Computed values

DFT (r2SCAN) run on α-quartz SiO₂ [P3₂21], substitutional arsenic impurity at the silicon site adjacent to a substitutional nitrogen impurity at the oxygen site, most stable configuration of each charge state (remark: the supercell may bias an open shell's anisotropy; not checked against measurements) finished: strain derivative of the defect formation energy, dE_f/dε, for biaxial tension in the (001) plane, q = +1, EF at the VBM = 23 meV/%, minimum ∂E_form/∂ε over orientations, uniaxial tension along [100] with lateral relaxation, charge state +1, Fermi level at Ev = 1 meV/%, max ∂E_form/∂ε for [100] uniaxial stress, tension positive, maximum taken over orientations, charge state q = +1, εF = VBM = 24 meV/%
DFT (r2SCAN) run on InGaZnO4 [P2/m], Al on Ga's site next to N on O's site, with its cations ordered, in its lowest form at each charge (remark: the supercell may bias an open shell's anisotropy; not checked against measurements) finished: strain derivative of the defect formation energy, dE_f/dε, for biaxial tension in the (001) plane, q = +2, EF at the VBM = 115 meV/%, strain derivative of the defect formation energy under uniaxial tension along [100], charge state +2, Fermi level at the VBM = -24 meV/%
hybrid DFT (HSE06) run on monoclinic HfO₂ [P2₁/c], substitutional tungsten impurity at the hafnium site adjacent to a hafnium monovacancy, most stable configuration of each charge state (remark: the supercell may bias an open shell's anisotropy; not checked against measurements) finished: strain derivative of the defect formation energy, dE_f/dε, for biaxial tension in the (001) plane, q = -3, EF at the VBM = -165 meV/%, strain derivative of the defect formation energy under uniaxial tension along [100], charge state -3, Fermi level at the VBM = -137 meV/%
hybrid DFT (HSE06) run on quartz-type GeO₂, germanium monovacancy adjacent to an interstitial hydrogen atom, most stable configuration of each charge state (remark: the supercell may bias an open shell's anisotropy; not checked against measurements) finished: strain derivative of the formation energy in charge state 0 under tensile biaxial strain in the (001) plane = 85 meV/%, lowest slope of formation energy vs. tensile strain among defect orientations, uniaxial stress along [100], charge 0 = -14 meV/%, maximum ∂E_form/∂ε over orientations, uniaxial tension along [100] with lateral relaxation, charge state 0 = 122 meV/%
DD-r2SCAN run on MgO [Fm-3m], vacancy of O next to a vacancy of O, in its lowest form at each charge (remark: the supercell may bias an open shell's anisotropy; not checked against measurements) finished: min. slope of formation energy vs. (001) biaxial tensile strain across orientational variants of the defect, q = +1, EF = VBM = -76 meV/%, largest (most positive) strain derivative of the formation energy among defect orientations, (001) biaxial tension, charge state +1, Fermi level at the valence band maximum = -57 meV/%, minimum ∂E_form/∂ε over orientations, uniaxial tension along [110] with lateral relaxation, charge state +1, Fermi level at Ev = -36 meV/%, max ∂E_form/∂ε for [110] uniaxial stress, tension positive, maximum taken over orientations, charge state q = +1, εF = VBM = -20 meV/%
HSEsol run on alpha-Al₂O₃ [R-3c], aluminum monovacancy adjacent to an oxygen monovacancy, most stable configuration of each charge state (remark: the supercell may bias an open shell's anisotropy; not checked against measurements) finished: strain derivative of the defect formation energy, dE_f/dε, for biaxial tension in the (001) plane, q = +1, EF at the VBM = -18 meV/%, minimum ∂E_form/∂ε over orientations, uniaxial tension along [100] with lateral relaxation, charge state +1, Fermi level at Ev = -42 meV/%, max ∂E_form/∂ε for [100] uniaxial stress, tension positive, maximum taken over orientations, charge state q = +1, εF = VBM = 23 meV/%
DD-r2SCAN run on β-Si₃N₄ [P6₃/m], substitutional silver impurity at the silicon site, most stable configuration of each charge state (remark: the supercell may bias an open shell's anisotropy; not checked against measurements) finished: strain derivative of the defect formation energy, dE_f/dε, for biaxial tension in the (001) plane, q = -1, EF at the VBM = -225 meV/%, minimum ∂E_form/∂ε over orientations, uniaxial tension along [100] with lateral relaxation, charge state -1, Fermi level at Ev = -101 meV/%, max ∂E_form/∂ε for [100] uniaxial stress, tension positive, maximum taken over orientations, charge state q = -1, εF = VBM = -10 meV/%
hybrid DFT (HSE06) run on ordered Hf₀.₅Zr₀.₅O₂ [Pc], substitutional fluorine impurity at the oxygen site adjacent to a substitutional tungsten impurity at the hafnium site, alloy with ordered site occupancies, energetically preferred defect structure taken separately for each charge (remark: the supercell may bias an open shell's anisotropy; not checked against measurements) finished: strain derivative of the defect formation energy, dE_f/dε, for biaxial tension in the (001) plane, q = +1, EF at the VBM = 35 meV/%, strain derivative of the defect formation energy under uniaxial tension along [100], charge state +1, Fermi level at the VBM = -1 meV/%
hybrid DFT (HSE06) run on m-ZrO₂, oxygen monovacancy adjacent to an interstitial hydrogen atom, most stable configuration of each charge state (remark: the supercell may bias an open shell's anisotropy; not checked against measurements) finished: strain derivative of the defect formation energy, dE_f/dε, for biaxial tension in the (001) plane, q = -2, EF at the VBM = -178 meV/%, strain derivative of the defect formation energy under uniaxial tension along [100], charge state -2, Fermi level at the VBM = -99 meV/%
DFT (r2SCAN) run on β-Ga₂O₃ [C2/m], gallium monovacancy adjacent to an interstitial hydrogen atom, most stable configuration of each charge state (remark: the supercell may bias an open shell's anisotropy; not checked against measurements) finished: strain derivative of the defect formation energy, dE_f/dε, for biaxial tension in the (001) plane, q = -1, EF at the VBM = 145 meV/%, strain derivative of the defect formation energy under uniaxial tension along [100], charge state -1, Fermi level at the VBM = -2 meV/%
DFT (r2SCAN) run on bixbyite In₂O₃ [Ia-3], substitutional manganese impurity at the indium site, most stable configuration of each charge state (remark: the supercell may bias an open shell's anisotropy; not checked against measurements) finished: minimum dE_f/dε over defect orientations for biaxial tensile strain in the (001) plane, charge state 0 = 53 meV/%, maximum dE_f/dε over defect orientations for biaxial tensile strain in the (001) plane, charge state 0 = 70 meV/%, lowest slope of formation energy vs. tensile strain among defect orientations, uniaxial stress along [110], charge 0 = -23 meV/%, maximum ∂E_form/∂ε over orientations, uniaxial tension along [110] with lateral relaxation, charge state 0 = 68 meV/%
HSEsol run on Hf1 O4 Si1 [I4₁/amd], substitutional germanium impurity at the hafnium site, most stable configuration of each charge state (remark: the supercell may bias an open shell's anisotropy; not checked against measurements) finished: strain derivative of the defect formation energy, dE_f/dε, for biaxial tension in the (001) plane, q = +1, EF at the VBM = 315 meV/%, minimum ∂E_form/∂ε over orientations, uniaxial tension along [100] with lateral relaxation, charge state +1, Fermi level at Ev = 129 meV/%, max ∂E_form/∂ε for [100] uniaxial stress, tension positive, maximum taken over orientations, charge state q = +1, εF = VBM = 169 meV/%
hybrid DFT (HSE06) run on sinoite (Si₂N₂O), substitutional iron impurity at the silicon site, most stable configuration of each charge state (remark: the supercell may bias an open shell's anisotropy; not checked against measurements) finished: strain derivative of the defect formation energy, dE_f/dε, for biaxial tension in the (001) plane, q = -2, EF at the VBM = -248 meV/%, strain derivative of the defect formation energy under uniaxial tension along [100], charge state -2, Fermi level at the VBM = -142 meV/%